Within SevenNet-l3i5 (machine-learned potential), trirutile-type Bi2MgO6 (+1.5% uniaxial strain along [110]) is found to have a strain energy Es of 1.846 meV per atom and a uniaxial normal stress (compression negative) of 2.909 GPa.

Within mBEEF, Ta2Ru4CoNi (P4/mmm) (-2% uniaxial strain along [001]) (remark: doubtful) is found to have a strain energy Es of 3.111 meV per atom.

Within r2SCAN, ε-FeSi (P213) (+3% uniaxial strain along [110]) is found to have a strain energy Es of 11.53 meV per atom and a uniaxial normal stress (compression negative) of 11.37 GPa.

Within MACE-MPA-0 (machine-learned potential), Ba6CaMg4Sr5 (C2/m, no. 12) (-1% biaxial strain in the (010) plane) is found to have a strain energy Es of 0.656 meV per atom and an average in-plane normal stress (+ tensile, − compressive) of -0.221 GPa.

hunchunite (Au2Pb) (-1% biaxial strain in the (001) plane) was studied in PET-OMat-S (machine-learned potential), where its strain energy Es equals 0.338 meV per atom and its average in-plane normal stress (+ tensile, − compressive) equals -0.242 GPa.

Within PET-OMat-S (machine-learned potential), Ag4Mg5Tl (P4/mmm, no. 123) (+4.5% biaxial strain in the (001) plane) is found to have a strain energy Es of 15.29 meV per atom and an average in-plane normal stress (+ tensile, − compressive) of 2.677 GPa.

Within PBEsol, beta-cristobalite O2Si (I-42d, no. 122) (-1.2% biaxial strain in the (100) plane) is found to have a strain energy Es of 1.589 meV per atom and an average in-plane normal stress (+ tensile, − compressive) of -1.142 GPa.

Cu2Ni5Ti (I4/mmm, no. 139) (+1.6% biaxial strain in the (001) plane, other dimensions held) was studied in MACE-MPA-0 (machine-learned potential), where its strain energy Es equals 6.441 meV per atom and its average in-plane normal stress (+ tensile, − compressive) equals 5.448 GPa.

Within GFN1-xTB (tight binding), Ge3Si2Sn3 (Cm, no. 8) (+1.5% biaxial strain in the (001) plane) is found to have a strain energy Es of 3.001 meV per atom and an average in-plane normal stress (+ tensile, − compressive) of 1.196 GPa.

In3GaPAs3 (Cm) (+2% biaxial strain in the (001) plane, other dimensions held) was studied in r2SCAN, where its strain energy Es equals 9.193 meV per atom and its average in-plane normal stress (+ tensile, − compressive) equals 2.696 GPa.

Within PET-OMAD-S+D3(BJ) (machine-learned potential), α-PbO2-type O2Sn (Pbcn, no. 60) (-1.5% biaxial strain in the (100) plane) is found to have a strain energy Es of 3.587 meV per atom and an average in-plane normal stress (+ tensile, − compressive) of -3.274 GPa.

CuHg2AlTe4 (Pmn21) (-1% uniaxial strain along [100]) was studied in PET-OMAD-S+D3(BJ) (machine-learned potential), where its strain energy Es equals 0.396 meV per atom and its uniaxial normal stress (compression negative) equals -0.426 GPa.